[r2SCAN on HSE06 geometries] GaN, nitrogen–gallium divacancy, charge -1, spin 1/2, about C1 symmetry, nucleus: Ga with 4 N at 1.92 to 1.96 Å, 1.92 Å from the atom with the most spin, the higher in isotropic coupling's size of 2 such (remark: the isotropic part lacks core polarization; in a test radical the isotropic part was over 25% off the all-electron value): isotropic ⁶⁹Ga hyperfine coupling a = -101 MHz, axial ⁶⁹Ga hyperfine coupling b (A∥ = a + 2b) = 0.95 MHz